First-principles data

[r²SCAN on HSE06 geometries] diamond cubic silicon, Zn_Si-C_i, charge -1, spin 1/2, about C2v symmetry, nucleus: Si with 4 Si at 2.33 to 2.36 Å, 3.19 Å from the atom with the most spin, mean of 4 alike (remark: a lower, rearranged state exists; the isotropic part lacks core polarization): Fermi-contact hyperfine coupling a for silicon-29 = -38.6 MHz, anisotropic HF interaction constant b for ²⁹Si (defined by A∥ = a + 2b) = -3.26 MHz